Compound & Symmetry & System & Method & Remark & Magnetic moment per atom [Bohr magnetons per atom] \\
\hline
MoSnSe$_{4}$ & Imm2, No. 44 & constrained to the ZrSnSe$_{4}$ lattice & HSE06 hybrid DFT & - & 0.3 \\
CsSmO2 & R-3m & - & BEEF-vdW & - & 1.2 \\
CoNi$_{2}$Ga & P4/mmm, No. 123 & (001)-plane biaxial strain: -2% & r2SCAN meta-GGA & - & 0.5 \\
Mn$_{2}$Li$_{3}$Au$_{3}$ & Pmmm, No. 47 & - & r2SCAN meta-GGA & not the ground state & 1.1 \\